With DD-RSH-CAM, we obtain for interstitial Pt in ordered In0.125Al0.875N [Cm, #8] (an ordered alloy) a nearest-neighbour Pt–N distance, charge state +4 of 2.11 Å, a nearest-neighbour Pt–N distance, charge state +3 of 2.10 Å, a nearest-neighbour Pt–N distance, charge state +2 of 1.81 Å, a nearest-neighbour Pt–N distance, charge state +1 of 1.88 Å and a nearest-neighbour Pt–N distance, charge state 0 of 2.02 Å.